When NaF2 [C2/m] is calculated with r²SCAN+rVV10, the shear modulus is 17.8 GPa and the Young's modulus is 46.4 GPa. When Mo3Si4O8S6 [P-62m] is calculated with r²SCAN+rVV10, the bulk modulus is 65 GPa. We ran r²SCAN+U on VLaKO4 [P4/nmm] and found that its largest atomic moment is 0.70 μB, its magnetisation is 0.00 T and its lead of parallel spins over the best other order is -56 meV per magnetic atom. We ran DFT-r2SCAN on BeTiC [P-6m2] and found that its energy of formation is -0.7 eV/atom.